Formula & Symmetry & Case & Method & Remark & Result \\
\hline
SrCa(O$_2$)$_2$ & C2, no. 5 & - & r2SCAN+rVV10 & - & formation energy -2.18 eV/atom \\
Ta$_7$Te$_4$Se$_9$ & R3, no. 146 & - & r²SCAN & - & bulk modulus 54 GPa \\
CoAu$_7$Bi$_4$Sb$_{12}$ & R$\bar{3}$, no. 148 & (01$\bar{1}$2)-oriented surface & the study of adsorption in HSE06 (starting from r2SCAN's structures) & - & adsorption energy of COOH by HSE06 -0.47 eV; adsorption energy of HCOO by HSE06 -0.72 eV; adsorption energy of COOH less that of HCOO by HSE06 0.25 eV \\
Cs$_8$Fe$_8$SnGe$_{15}$O$_{48}$ & P1, no. 1 & - & r2SCAN+U & the magnetic order is undecided & largest atomic moment 3.81 μB; magnetisation 0.00 T; lead of parallel spins over the best other order -3 meV per magnetic atom \\
CaPd$_6$Ag & P4/mmm, no. 123 & - & BEEF-vdW & - & formation energy -0.27 eV/atom \\
Ti12Ta8PdPt2Au9C16 & P-3m1 & (0001) surface, slab: large & the study of adsorption in BEEF-vdW (on RPBE's structures) & - & spread of the adsorption energy of H over BEEF-vdW's ensemble 0.13 eV; spread of the adsorption energy of OH over BEEF-vdW's ensemble 0.16 eV; spread of the adsorption energy of H less that of OH over BEEF-vdW's ensemble 0.14 eV \\
ThO & Fm$\bar{3}$m, no. 225 & - & r2SCAN+rVV10 & - & magnetic moment 0.00 μB/atom \\
ThTiO4 & I41/amd & - & r²SCAN & - & density 6.38 g/cm³; energy above competing phases 33 meV/atom; cohesive energy 7.39 eV/atom \\
CaY2HfTe6 & C2/m & - & r2SCAN+rVV10 & - & volume 33.8 Å³/atom \\
RbErZnSe$_3$ & Cmcm, no. 63 & - & r2SCAN+rVV10 & 4f moments left out & magnetic moment 0.00 μB/atom \\
Bi$_4$B$_6$O$_{15}$ & C2/c, no. 15 & - & HSE & - & computed least direct gap 4.66 eV; computed band gap with spin-orbit coupling 4.02 eV \\
Ag2CdSiTeSe3 & Cm & - & r2SCAN+rVV10 & - & shear modulus 13 GPa; Young's modulus 37 GPa \\
LiTlMg$_2$Zn$_4$S$_8$ & P$\bar{4}$2m, no. 111 & - & r2SCAN+rVV10 & - & shear modulus 25 GPa; Young's modulus 66 GPa \\
SrCa$_2$B$_{12}$O$_{21}$ & Pm, no. 6 & neutral v$_{Ca}$ center & r²SCAN & - & change of the net moment by a vacancy 2 μB \\
Ba2Mg4Ni6Cu3 & R-3m & - & r²SCAN & - & magnetic moment 0.00 μB/atom \\
BaSr(O2)2 & C2/m & - & DD-r2SCANH with spin-orbit coupling & - & computed band gap 6.26 eV \\